DFT results

transition-state theory on optB88-vdW//r²SCAN+rVV10 gives methoxo(methyl)bis(methylcyclopentadienyl)hafnium adsorbed on a full inhibitor layer of trimethoxy(propyl)silane (bound by Si(nPr)(OMe)3 + H* → SiC5H13O2* + CH4O; 2.8 per nm²), less one molecule per cell, on amorphous SiO$_{2}$ with 4.1×10¹⁴ OH/cm² (surface cell area 1.45 nm²) (remark: not checked against measurements; one patch of a glass that a learned potential made; the slab has a lower form; with estimated vibrations) an Arrhenius activation energy E$_{a}$,des for desorption of the intact molecule, T = 250 °C of 1.09 eV, a common logarithm of k$_{des}$ in s⁻¹ for the molecularly adsorbed species leaving intact at 150 °C of 5.8, a common logarithm of k$_{des}$ in s⁻¹ for the molecularly adsorbed species leaving intact at 250 °C of 8.3 and a common logarithm of k$_{des}$ in s⁻¹ for the molecularly adsorbed species leaving intact at 350 °C of 9.9.